DFT results

Calculations on La on Pt's site at the top of the slip by 1/6[11-2] on (111) in Pt [Fm-3m] with r²SCAN yield a Bader charge of La at the site nearest the fault plane of 1.50 e, a nearest-neighbour distance of La at the site closest to the fault plane of 2.849 Å, a Bader charge of La far from the fault of 1.48 e, a shortest interatomic distance to La at a site far from the fault of 2.847 Å and a ΔV_rel at a site remote from the fault plane of 13.1 Å3.

With r²SCAN, we obtain for La substituting for Ir in IrSi [Pnma] a partial charge on lanthanum from Bader analysis of 1.49 e, a La site moment, m(La) of 0 Bohr magnetons, a relaxation volume of 25.2 Å3, a nearest La–Ir separation of 2.68 Å and a nearest La–Si separation of 2.98 Å.

With r²SCAN, we obtain for an additional lanthanum atom in the amorphous La2Si2O7 matrix (charge +3, mean over cells' lowest sites) (remark: a learned potential made the glass) a Bader partial charge of lanthanum of 2.22 e and a M_tot of 0.0 Bohr magnetons.

Calculations on normal-density amorphous SiO2 prepared by bond switching with a single La interstitial (charge +1, mean over cells) with r²SCAN (remark: the glass is a bond-switching model) yield a Bader net charge qB of La at the initial site of the migration path of 2.15 e, an initial-state total magnetic moment for migration of 0.0 Bohr magnetons, a nearest-neighbour distance of La in the initial state of migration of 2.12 Å and an E_strain of the glass (initial state of migration) of 8.29 eV.